First-principles data

cubic IrRuMnNb [#216], (110) facet, 6.5 Å thin film; SevenNet-l3i5 (machine-learned potential); surface formation energy: 2.11 J/m²